Crystal & Space group & Case & Functional & Result \\
\hline
Cs$_2$MgGe$_4$ & F-43m & temperature: 300, doping: 20 & r2SCAN's bands with HSE06's correction to the gap (with spin-orbit coupling) & theoretical band gap with spin-orbit coupling, negative for an overlap 1.67 eV \\
GdMnB2 & Pnma & - & DFT-r2SCAN & largest atomic moment 7.14 μB; magnetisation 1.14 T; size of the spin polarisation at Fermi level 68 %; lead of parallel spins over the best other order -145 meV per magnetic atom \\
YOF & R-3m & no spin & HSE06+D3 & theoretical band gap 6.67 eV \\
RbMnF$_4$ & P4/mmm & - & r2SCAN+U & density 3.72 g/cm³ \\